Computed values

[r2SCAN+rVV10] wurtzite AlN(0001) thin-film capacitor with its top and bottom Rh(001) electrodes shorted together, 8 cation planes thick, fcc Rh strained to fit the film, abrupt single-domain model, at the interface that the polarization points away from (remark: not checked against measurements): areal density of N(film)–Rh(electrode) contacts = 14.4 per nm², min. contact length (film N to electrode Rh) = 2.06 Å, mean separation of film N and electrode Rh atoms in contact across the interface = 2.17 Å, areal density of Al(film)–Rh(electrode) contacts = 19.2 per nm², min. contact length (film Al to electrode Rh) = 2.75 Å, mean separation of film Al and electrode Rh atoms in contact across the interface = 2.92 Å